Computed values

DFT (r2SCAN) gives Hf₃Ti₃GeSi₂ [P-62m] a density of states within about 0.2 eV of the Fermi level of 0.492 states/eV per atom.

DFT (PBEsol) gives the Ir₃Zn₂Ga (010) surface [Cmmm] (slab thickness = 19.1 Å) a density of states within about 0.2 eV of the Fermi level of 0.603 states/eV per atom.

r2SCAN+SOC predicts that the PdCu₃ (100) surface [I4/mmm] (slab thickness = 9.2 Å) has a density of states within about 0.2 eV of the Fermi level of 0.279 states/eV per atom.

HISS predicts that the Nb₂V₃Al (10-10) surface [P6₃/mmc] (slab thickness = 12.7 Å) has a density of states within about 0.2 eV of the Fermi level of 0.704 states/eV per atom.

DFT (r2SCAN) gives a (100) film of BaTiNiAs₂ (about 12 Å thick, with zirconium in place of the outermost titanium) a density of states within about 0.2 eV of the Fermi level of 0.272 states/eV per atom, a spin polarisation near the Fermi level of 1.17 % and a largest spin moment on one atom of 0.380 μB.

HISS predicts that Sc3Pt2In [P4/mmm] has a density of states within about 0.2 eV of the Fermi level of 0.376 states/eV per atom.

hybrid DFT (HSE06) predicts that the V₄NiGa (010) surface [Cmmm] (slab thickness = 12.4 Å) has a density of states within about 0.2 eV of the Fermi level of 0.706 states/eV per atom.

DFT (PBEsol) predicts that CoCuIn₃ [P3m1] has a density of states within about 0.2 eV of the Fermi level of 0.387 states/eV per atom, a shear modulus (Hill average) of 48.76 GPa, a Young's modulus (Hill average) of 126.2 GPa, an elastic constant C11 of 157.9 GPa, an elastic constant C12 of 80.53 GPa and an elastic constant C13 of 59.42 GPa.

DFT (PBEsol) predicts that a (110) film of ThIrBi (about 7 Å thick, with scandium in place of the outermost thorium) has a density of states within about 0.2 eV of the Fermi level of 0.938 states/eV per atom.

vdW-DF2 predicts that a (101) film of Sr₆Sb₃O₂ (~15 Å thick, indexed on the ordered crystal's axes, outermost O replaced by C) has a density of states within about 0.2 eV of the Fermi level of 0.778 states/eV per atom.

DFT (r2SCAN) gives the BaMg₂Ge₂ (100) surface [I4/mmm] (slab thickness = 4.6 Å) a density of states within about 0.2 eV of the Fermi level of 0.299 states/eV per atom.

rev-vdW-DF2 predicts that a sheet of HfNbSnS₆ [P312] (2L) has a density of states within about 0.2 eV of the Fermi level of 0.245 states/eV per atom.

DFT (PBEsol) predicts that the Cu₃Ge (100) surface [I4/mmm] (slab thickness = 7.3 Å) has a density of states within about 0.2 eV of the Fermi level of 0.361 states/eV per atom.

hybrid DFT (HSE06) gives a (010) film of Au₆Ag₅Sn (approximately 9 Å in thickness, {11-20}-oriented in the parent hexagonal frame, palladium in place of the outermost silver) (remark: doubtful) a density of states within about 0.2 eV of the Fermi level of 0.277 states/eV per atom.

r2SCAN+D3(BJ)-ATM+SOC predicts that the PtB (100) surface [I4/mmm] (slab thickness = 5.7 Å) (remark: doubtful) has a density of states within about 0.2 eV of the Fermi level of 0.265 states/eV per atom.

hybrid DFT (HSE06) predicts that the TiNbSi₄ (001) surface [C2/m] (slab thickness = 14.3 Å) has a density of states within about 0.2 eV of the Fermi level of 0.364 states/eV per atom.